Simulation summary

compound; system; theory; remark; ¹⁷O quadrupole coupling C_Q (eQV_zz/h) [MHz]
amorphous In-Ga-Zn oxide (In:Ga:Zn = 4:2:3); O atom (bonded to 3 In at 2.08 to 2.10 Å), defect-free, quenched sample 2; HSE06 on r²SCAN geometries; "such values missed their lab check; a learned potential made the glass"; 6.02
Ga2O3 in the amorphous phase; "O atom (bonded to 3 Ga; 3.01 Å from the defect) (the higher in coupling of 2 such) at an O vacancy holding two H (charge 0; as two H on metals; the missing O was bonded to 3 Ga; nearest metals Ga at 1.8 Å, Ga at 1.8 Å, Ga at 2.5 Å, Ga at 3.1 Å and Ga at 3.5 Å)"; LAK on r²SCAN geometries; "such values missed their lab check; a learned potential made the glass"; 5.91
amorphous InGaZnO4 of low density (5.24 g/cm³); "O atom (bonded to 3 In; 3.35 Å from the defect) at interstitial H (charge +1; as a hydroxyl; nearest metals In at 2.6 Å, In at 2.6 Å, In at 2.9 Å, Ga at 3.1 Å and In at 3.1 Å)"; LAK on r²SCAN geometries; "such values missed their lab check; a learned potential made the glass"; 5.24
indium zinc oxide (amorphous, 5 In per 1 Zn); O atom (bonded to 3 In and 1 Zn at 1.97 to 2.29 Å), defect-free, melt-quenched sample 2; LAK on r²SCAN geometries; "such values missed their lab check; a learned potential made the glass"; 1.85